With r2SCAN+rVV10, we obtain for C₁₃H₈BrNO₃S [P1̄, No. 2] a modulus of the sulfur nuclear quadrupole coupling e²Qq/h of 26.5 MHz, a highest-frequency S NQR line of 13.9 MHz, an electric field gradient Vzz at Br of 78.1 ×10²¹ V/m², an asymmetry parameter of the electric field gradient at Br of 0.14, a modulus of the bromine nuclear quadrupole coupling e²Qq/h of 583 MHz and a highest-frequency Br NQR line of 293 MHz.
With r2SCAN, we obtain for SrAu₈Al₄ [I4/mmm, No. 139] a modulus of the aluminum nuclear quadrupole coupling e²Qq/h of 3.13 MHz and a highest-frequency Al NQR line of 0.842 MHz.
With r2SCAN+rVV10, we obtain for Sr₂La₄Sb₃O₂ [I4/mmm, No. 139] a modulus of the lanthanum nuclear quadrupole coupling e²Qq/h of 57.5 MHz, a highest-frequency La NQR line of 12.1 MHz, an electric field gradient Vzz at O of 0.32 ×10²¹ V/m², an asymmetry parameter of the electric field gradient at O of 0.00, a modulus of the oxygen nuclear quadrupole coupling e²Qq/h of 0.198 MHz and a highest-frequency O NQR line of 0.059 MHz.
With r2SCAN, we obtain for barite-type CaSO₄ a modulus of the sulfur nuclear quadrupole coupling e²Qq/h of 0.645 MHz and a highest-frequency S NQR line of 0.326 MHz.
Calculations on BaMg₂Sb₂ [P3̄m1, No. 164] with r2SCAN+rVV10 yield a modulus of the magnesium nuclear quadrupole coupling e²Qq/h of 0.052 MHz, a highest-frequency Mg NQR line of 0.016 MHz, an electric field gradient Vzz at Sb of -0.89 ×10²¹ V/m², an asymmetry parameter of the electric field gradient at Sb of 0.00, a modulus of the antimony nuclear quadrupole coupling e²Qq/h of 11.7 MHz and a highest-frequency Sb NQR line of 3.52 MHz.
Calculations on LiGdO₂ [Pnma, No. 62] with r2SCAN yield a modulus of the gadolinium nuclear quadrupole coupling e²Qq/h of 231 MHz and a highest-frequency Gd NQR line of 125 MHz.
With r2SCAN, we obtain for Ag₂PbInF₈ [P1̄, No. 2] a modulus of the indium nuclear quadrupole coupling e²Qq/h of 222 MHz and a highest-frequency In NQR line of 36.9 MHz.
Calculations on Rb₂NaSrCl₅ [Cmc2₁, No. 36] with r2SCAN+rVV10 yield a modulus of the strontium nuclear quadrupole coupling e²Qq/h of 24.9 MHz and a highest-frequency Sr NQR line of 4.15 MHz.
With r2SCAN, we obtain for ZrPdAg [P6₃/mmc, No. 194] a modulus of the palladium nuclear quadrupole coupling e²Qq/h of 77.2 MHz, a highest-frequency Pd NQR line of 23.2 MHz, an electric field gradient Vzz at Ag of -1.84 ×10²¹ V/m² and an asymmetry parameter of the electric field gradient at Ag of 0.00.
With r2SCAN, we obtain for SrCu₆Sb₂ [P4/mmm, No. 123] a modulus of the antimony nuclear quadrupole coupling e²Qq/h of 209 MHz and a highest-frequency Sb NQR line of 62.7 MHz.
With r2SCAN, we obtain for Sr₂NiIr₃Si₄ [P4̄m2, No. 115] a modulus of the nickel nuclear quadrupole coupling e²Qq/h of 4.58 MHz and a highest-frequency Ni NQR line of 2.29 MHz.
With r2SCAN, we obtain for BiMgF₅ [C2/c, No. 15] a modulus of the magnesium nuclear quadrupole coupling e²Qq/h of 5.86 MHz and a highest-frequency Mg NQR line of 1.56 MHz.